compound	case	functional	remark	result
rock-salt PZr	(001) single crystal, in-plane transport perpendicular to [110], fully diffuse surface scattering (p = 0)	r2SCAN + a Boltzmann size-effect model	not checked against measurements; its bulk resistivity comes from a calculation that missed its lab check	square-wire resistivity at 295 K (5 nm wide) 46.8 μΩ cm; square-wire resistivity at 295 K (10 nm wide) 36.6 μΩ cm; square-wire resistivity at 295 K (20 nm wide) 31.9 μΩ cm
gaseous Ru(acac)(cod)⁺	triplet, cation of: (acetylacetonato)(1,5-cyclooctadiene)ruthenium	ωB97M-V//ωB97X-D3(BJ)	-	electronic energy of the singlet relative to the triplet 0.28 eV
a single Al adatom on graphene	unreacted with the surface	rev-vdW-DF2	the same calculation in r2SCAN+rVV10 missed its lab check	binding energy against the free atom (positive if bound) 1.11 eV
tetragonal (P42/nmc) Hf0.5Zr0.5O2:Ga with Ga at a cation-site fraction of 6.25% and compensating V_O at an O-site fraction of 1.56%	Hf15Zr15Ga2O63 SQS supercell, one configuration, matched to the polar phase's (111) plane at -1% biaxial strain, own lowest-energy orientation	r²SCAN	the same calculation in r2SCAN+rVV10 missed its lab check; the tetragonal cell is distorted, and is tetragonal only on average	energy relative to the polar Pca21 film 5.7 meV per formula unit
gaseous SeOF2⁻	doublet, anion of: difluorooxoselenium	ωB97X-D3(BJ)	-	zero-point energy 0.154 eV
dehydrated a-SiO2 surface carrying free OH groups (1.4 per nm²) alongside strained, exposed Si atoms	surface Si atom (bonded to 3 O, and to C of the adsorbate; 1.3 Å below the adsorbate-free surface's top heavy atom) beside reacted CF2 (inserted into a surface Si-O bond), at a coverage of 0.69/nm²	HSE06 ΔSCF on r2SCAN+rVV10 geometries	its lab check passed, but had no case like this; one small patch, and a learned potential made the glass; the surface is metastable, as it has a lower form; other products may be lower	core-level Si 2p3/2 binding energy (from the vacuum level of the adsorbate-free surface, calibrated to one measured line) 108.93 eV; core-level Si 2p3/2 binding-energy shift (relative to the substrate's own line) 0.08 eV
the gas-phase dissociation GeOF2⁺ → GeOF + F⁺	-	ωB97M-V//ωB97X-D3(BJ)	not checked against measurements	dissociation energy at 0 K 10.48 eV
amorphous oxide with a metal composition of In:Ga:Zn = 3:1:2	In atom (bonded to 5 O; to 6 O without the defect; 2.63 Å from the defect) at an O vacancy (charge 0; the missing O was bonded to 1 In, 1 Ga and 2 Zn; nearest metals Ga at 1.7 Å, Zn at 1.8 Å, Zn at 1.9 Å, In at 2.6 Å and Ga at 3.3 Å)	HSE06 on r2SCAN geometries	such values missed their lab check, which had only other elements; a learned potential made the glass	quadrupole coupling C_Q of ¹¹⁵In 226 MHz
the gas-phase reaction ZnH(OSiMe3) → Zn + SiMe3(OH)	-	transition-state theory on ωB97M(2)//PBE0-D3(BJ)	not checked against measurements	log10 of the high-pressure rate constant in s⁻¹ (200 °C) -18.6; log10 of the high-pressure rate constant in s⁻¹ (300 °C) -13.0; log10 of the high-pressure rate constant in s⁻¹ (400 °C) -9.0
gaseous Al(OAc)	name: (acetato)aluminium	ωB97M-V without VV10//ωB97X-D3(BJ)	-	dipole moment 2.38 D
amorphous oxide with a metal composition of In:Ga:Zn = 1:1:2	In atom (bonded to 4 O and 1 H; to 4 O without the defect; 1.90 Å from the defect) at interstitial H (charge -1; as H on metal; nearest metals Zn at 1.7 Å, In at 1.9 Å, Ga at 2.9 Å, Zn at 3.4 Å and Zn at 3.5 Å)	HSE06 on r2SCAN geometries	such values missed their lab check, which had only other elements; a learned potential made the glass; usually not the lowest form at this charge	quadrupole coupling C_Q of ¹¹⁵In 272 MHz
amorphous InGaZnO4	O atom (bonded to 2 In and 1 Ga at 1.93 to 2.20 Å), defect-free, quenched sample 4	r²SCAN	such values missed their lab check; a learned potential made the glass	quadrupole coupling C_Q of ¹⁷O 4.40 MHz; field-gradient asymmetry η 0.48